DFT results

With PBEsol, we obtain for Nb3 cluster on H-terminated Si(111) (one H per top Si atom) (lowest-energy configuration found, surface reaction allowed) (remark: the same calculation in r2SCAN+rVV10 missed its lab check; it reacts with the surface, and a lower structure may well be missing; the program warned about an electronic state) an energy released per atom on forming the adsorbed cluster from free gas-phase atoms (positive if exothermic) of 6.24 eV.